Computed values

| crystal | space group | theory | result |
|---|---|---|---|
| Nb2Ga3 | Fdd2 | r2SCAN | volume per atom 15.9 Å3/atom |
| LaNiIn4 | Cmcm | r2SCAN | enthalpy of formation -0.49 eV atom⁻¹ |
| DyO(NO3) | Pcca | r²SCANh | ρ 5.72 g/cm^3; E_compound − E_competing phases -18 meV per atom |
| rutile PdO2 | - | r²SCAN, with independent particles | imaginary refractive index k of the film at 193 nm 1.91; n_film(193 nm) 0.70; thickness giving an optical density (OD) of 3 at a wavelength of 193 nm 61 nm |